{"formula": "ordered WS₀.₅SeTe₀.₅", "sg": "Cm", "case": "free-standing 2D crystal, 2-layer", "xc": "rev-vdW-DF2", "remark": "doubtful", "electron affinity [eV]": 3.55}
{"formula": "Ca₃Au", "sg": "Pnma", "case": "(010) surface, 14.6 Å thick film", "xc": "PBEsol", "surface energy [J/m²]": 0.56}
{"formula": "BiSb3Te6", "case": "neutral Sb-on-Te antisite (site 3 of 6) in a sheet, 20-atom cell", "xc": "LDA", "remark": "doubtful", "net spin moment of the cell [μB]": 0.000, "largest spin moment on one atom [μB]": 0.000}
{"formula": "PtNiGe", "sg": "I4̄m2", "case": "(100) surface, 7.7 Å thick film", "xc": "PBE", "work function [eV]": 4.82}
{"formula": "Sn2PtS2Se4", "sg": "Cm", "case": "sheet, 2 layers", "xc": "vdW-DF-cx", "remark": "doubtful", "ionization potential [eV]": 5.75}
{"formula": "ordered HfTe₀.₅Se₁.₅", "sg": "P3̄m1", "case": "free-standing 2D crystal, 1L", "xc": "r2SCAN+rVV10", "ionization potential [eV]": 5.31}
{"formula": "FeIn2S4", "sg": "I41/amd", "xc": "HSE06", "largest spin moment on one atom [μB]": 3.354}
{"formula": "ordered Pb₂SnSe₀.₅S₀.₅Te₂", "sg": "Cm", "xc": "PBEsol", "remark": "doubtful: the gap is so narrow that the bands may be inverted", "hole mass (harmonic mean over directions) [m_e]": 0.083}
{"formula": "Cd2SSe", "sg": "P3m1", "case": "neutral S vacancy, 36-atom cell", "xc": "HSE06", "theoretical widest gap near the Fermi level [eV]": 2.225, "theoretical gap between filled and empty levels [eV]": 2.225}
{"formula": "YAl₅N₆", "sg": "P2/m", "xc": "r2SCAN", "hole mass (harmonic mean over directions) [m_e]": 0.539}
{"formula": "ordered Ge₁.₅Si₁.₅N₄", "sg": "P6̄", "case": "V_N× defect (next to 3 Ge), 28-atom supercell", "xc": "PBE", "net spin moment of the cell [μB]": 1, "largest spin moment on one atom [μB]": 0.231}
{"formula": "orthorhombic NiGe", "sg": "Pnma", "case": "(010) surface, 3.5 Å thick film", "xc": "SevenNet-l3i5 (machine-learned potential)", "surface energy [J/m²]": 0.76}